Formula	Space group	Functional	Lowest optical phonon at the zone centre (negative if imaginary) [cm⁻¹]
PdPtSbBi	#156	PBE	68.14